formula & space group & theory & remark & ΔE$_{f}$ [eV atom⁻¹] \\
\hline
LaSb$_{2}$Sc$_{2}$Y & Imma & DFT-LDA & doubtful: it includes the strain energy of another functional's geometry & -0.92 \\